First-principles data

Calculations on (diisopropylamino)silane adsorbed on a-SiO2 slab with 4.1 surface OH per nm² (1.45 nm² periodic slab model) with transition-state theory on rev-vdW-DF2//r2SCAN+rVV10 (remark: not checked against measurements; one patch of a glass that a learned potential made; the reference surface relaxed to a lower form; the slab has a lower form) yield an Arrhenius activation energy of molecular desorption at 250 °C of 0.98 eV, a log10 of the rate coefficient for molecular desorption in s⁻¹ at 150 °C of 7.8, a log10 of the rate coefficient for molecular desorption in s⁻¹ at 250 °C of 10.0, a log10 of the rate coefficient for molecular desorption in s⁻¹ at 350 °C of 11.5 and a log10 of the rate coefficient for molecular desorption in s⁻¹ at 450 °C of 12.6.